First-principles data

We ran r2SCAN on Fe5Pt (P4/mmm) and found that its plasma frequency is 5.70 eV, its √⟨v_F²⟩ is 5.43 ×10⁵ m/s, its ρ0 × λ is 11.3 ×10⁻¹⁶ Ω m², its min. plasma freq. is 5.50 eV, its ħω_p (max) is 6.08 eV and its ρλ product along the best axis is 10.6 ×10⁻¹⁶ Ω m².
We ran r2SCAN on SrY2Ge2 (P4/mbm) and found that its real part of the dielectric constant at a wavelength of 633 nm is 7.2 and its imaginary part of the dielectric constant at a wavelength of 633 nm is 16.
We ran r2SCAN on GaCoLa3 (C2/m) and found that its elastic constant C11 is 55.9 GPa, its elastic constant C12 is 26.7 GPa, its elastic constant C13 is 30.2 GPa, its elastic constant C22 is 65.6 GPa, its elastic constant C23 is 37.1 GPa and its elastic constant C33 is 51.1 GPa.
We ran r2SCAN on RuNi2Ta2 (P4/mbm) and found that its volume-specific absorption cross-section σ_abs/V of a small sphere in H₂O (400–700 nm) is 8.3 μm²/μm³ and its volume-specific absorption cross-section σ_abs/V of a small sphere in H₂O (700–1350 nm) is 4.7 μm²/μm³.